Calculated properties

When mercury indium sulfide (HgIn2S2) (P-3m1) is calculated with HSE06 hybrid DFT, the cell volume per atom is 30.8 Å³ per atom. When lanthanum ruthenium rhodium silicide (LaRuRh2Si2) (Imma) is calculated with DFT-LDA, the ΔE_f is -0.96 eV per atom. We ran r2SCAN+rVV10 on IrPdIn2 (P4/mmm) and found that its energy above the lowest-energy combination of other phases is 19 meV per atom and its N(E_F) is 0.21 per eV per atom. When potassium thallium copper oxide (KTl3Cu4O4) (Cm) is calculated with r2SCAN+U, the magnetic moment is 0.00 μ_B/atom.